{"formula": "Si(100)-(2×1), with one NH2 and one H on each dimer, and every NH2 on the same side of the row", "case": "reaction N-H* + Ru(EtCp)2 → N-Ru(EtCp)* + EtCpH (Ru(EtCp)2 = bis(ethylcyclopentadienyl)ruthenium) at a full inhibitor layer of butanethiol (bound by BuSH + NH2* → C4H9S* + NH3; 3.4 per nm²), less one molecule per cell,, 1.18 nm² cell", "xc": "HSE06-D3(BJ)//r2SCAN+rVV10", "remark": "not checked against measurements", "transition-state energy relative to the separated reactants [eV]": 2.47, "E(adsorbed products) − E(separated reactants) [eV]": 1.78, "overall reaction energy, separated reactants to separated products [eV]": 1.79}
{"formula": "bare (0001) face of ruthenium", "case": "reaction Hf(NMe2)4 → C8H23HfN4* + H* (by C-H scission; Hf(NMe2)4 = tetrakis(dimethylamido)hafnium) at a full inhibitor layer of pentanenitrile (bound by BuCN → C5H8N* + ½ H2; 2.5 per nm²), less one molecule per cell,, 1.57 nm² supercell", "xc": "r2SCAN+rVV10", "remark": "not checked against measurements; a higher saddle may lie on the way; an unconfirmed saddle", "transition-state energy relative to the separated reactants [eV]": -2.03, "activation energy from the adsorbed state [eV]": 0.03, "shift of the transition-state energy by the inhibitor, inhibited less uninhibited surface, each at its best site [eV]": 1.55}
{"formula": "bare Cu(111)", "case": "reaction HfCl4 → HfCl3* + Cl* at a full inhibitor layer of p-toluidine (bound by toluidine → C7H8N* + ½ H2; 4.0 per nm²), 1.48 nm² cell", "xc": "rev-vdW-DF2//r2SCAN+rVV10", "remark": "not checked against measurements; the inhibitors move aside, over an unknown barrier; the top may be a constrained point on the way into the layer", "transition-state energy relative to the separated reactants [eV]": 0.87, "shift of the transition-state energy by the inhibitor, inhibited less uninhibited surface, each at its best site [eV]": 1.51}
{"formula": "bare (110) face of tungsten", "case": "reaction [C6H5FN]* + MoCl5 → Cl* + [C6H5FN]MoCl4* at a full inhibitor layer of FC6H4NH2 (bound by FC6H4NH2 → C6H5NF* + ½ H2; 2.7 per nm²), 1.48 nm² supercell", "xc": "rev-vdW-DF2//r2SCAN+rVV10", "remark": "not checked against measurements; from a constrained structure, not a true saddle", "transition-state energy relative to the separated reactants [eV]": -0.41}
{"formula": "amorphous HfO2 surface with an OH density of 6.7 nm⁻²", "case": "reaction O-[C3H9Si]* + InMe3 → O-InMe2* + [C3H9Si]Me (InMe3 = trimethylindium) at a full inhibitor layer of (dimethylamino)trimethylsilane (bound by SiMe3(NMe2) + H* → SiC3H9* + C2H7N; 2.5 per nm²), less one molecule per cell,, 1.19 nm² supercell", "xc": "optB88-vdW//r2SCAN+rVV10", "remark": "not checked against measurements; one patch of a glass that a learned potential made", "transition-state energy relative to the separated reactants [eV]": 1.18, "activation energy from the adsorbed state [eV]": 2.40, "E(adsorbed products) − E(separated reactants) [eV]": -0.38, "overall reaction energy, separated reactants to separated products [eV]": 0.22}
{"formula": "TiN(111), with a full layer of O in the places of the next N, and H on one O in three, carrying the product of O-H* + Ru(dmbd)(CO)3 → O-Ru(CO)3(dmbd·H)*", "case": "reaction Ru(CO)3(dmbd·H)* + H2 → Ru(CO)2(dmbd·H)(H2)* + CO, 0.93 nm² supercell", "xc": "r2SCAN+rVV10", "remark": "not checked against measurements", "transition-state energy relative to the separated reactants [eV]": 0.48, "overall reaction energy, separated reactants to separated products [eV]": 0.72}
{"formula": "hydroxylated wurtzite ZnO(0001) (5.6 bridging OH/nm²)", "case": "reaction O-H* + HfCl4 → O-HfCl3* + HCl at a full inhibitor layer of butanethiol (bound by BuSH + OH* → C4H9S* + H2O; 5.5 per nm²), less one molecule per cell,, 1.44 nm² supercell", "xc": "optB88-vdW//r2SCAN+rVV10", "remark": "not checked against measurements; from a constrained structure, not a true saddle; the polar slab has an unscreened field; the top may be a constrained point on the way into the layer", "transition-state energy relative to the separated reactants [eV]": -0.15, "shift of the transition-state energy by the inhibitor, inhibited less uninhibited surface, each at its best site [eV]": 2.45}
{"formula": "disordered RuO2 layer on Ru(0001), with 3.8 OH per nm² (a model of ruthenium's native oxide)", "case": "reaction O-H* + Mo(NtBu)2(NMe2)2 → O-Mo(NtBu)2(NMe2)* + HNMe2 (Mo(NtBu)2(NMe2)2 = bis(tert-butylimido)bis(dimethylamido)molybdenum), 1.57 nm² cell", "xc": "r2SCAN+rVV10", "remark": "this method missed its lab check on barriers; a lower path may exist; one patch of a glass that a learned potential made", "transition-state energy relative to the separated reactants [eV]": -2.76}
{"formula": "bare (0001) face of cobalt", "case": "reaction Mo(PhEt)2 → Mo(PhEt)* + PhEt* (Mo(PhEt)2 = bis(ethylbenzene)molybdenum), 1.47 nm² supercell", "xc": "rev-vdW-DF2//r2SCAN+rVV10", "remark": "r2SCAN+rVV10 missed its lab check on barriers; a structure isn't fully relaxed; from a constrained structure, not a true saddle", "transition-state energy relative to the separated reactants [eV]": -1.49}
{"formula": "amorphous SiO2 with 4.1 OH per nm²", "case": "reaction O-[C4H12NSi]* + Mo(NMe2)4 → O-Mo(NMe2)3* + [C4H12NSi]NMe2 (Mo(NMe2)4 = tetrakis(dimethylamido)molybdenum) at a full inhibitor layer of bis(dimethylamino)dimethylsilane (bound by SiMe2(NMe2)2 + H* → SiC4H12N* + C2H7N; 2.1 per nm²), less one molecule per cell,, 1.45 nm² cell", "xc": "rev-vdW-DF2//r2SCAN+rVV10", "remark": "not checked against measurements; an unconfirmed saddle; one patch of a glass that a learned potential made; the reference layer relaxed to a lower form; the slab has a lower form", "transition-state energy relative to the separated reactants [eV]": 1.46, "activation energy from the adsorbed state [eV]": 2.11}
{"formula": "amorphous Si3N4 with 4.3 NH2 and 4.3 NH per nm²", "case": "reaction [C8H17O3P]H* + HfCp(NMe2)3 → [C8H17O3P]Hf(C5H5)(NMe2)2* + HNMe2 (HfCp(NMe2)3 = (cyclopentadienyl)tris(dimethylamido)hafnium) at a full inhibitor layer of octylphosphonic acid (bound by OctPO3H2 + NH2* → PC8H18O3* + NH3; 4.3 per nm²), 1.16 nm² cell", "xc": "rev-vdW-DF2//r2SCAN+rVV10", "remark": "not checked against measurements; from a constrained structure, not a true saddle; its edge-sharing tetrahedra may be unusually reactive; one patch of a glass that a learned potential made; the slab has a lower form", "transition-state energy relative to the separated reactants [eV]": 5.54, "activation energy from the adsorbed state [eV]": 6.09}
{"formula": "hydroxylated monoclinic ZrO2(-111), with 4.5 bridging OH per nm², carrying the product of O-H* + Ru(dmpd)2 → O-Ru(dmpd)* + Hdmpd", "case": "reaction Ru(dmpd)* + H2 → RuH* + Hdmpd, 1.33 nm² supercell", "xc": "rev-vdW-DF2//r2SCAN+rVV10", "remark": "not checked against measurements; the precursor's own reaction is doubtful", "transition-state energy relative to the separated reactants [eV]": 0.50, "E(adsorbed products) − E(separated reactants) [eV]": 0.19, "E(separated products) − E(separated reactants), with the surface annealed [eV]": 2.87}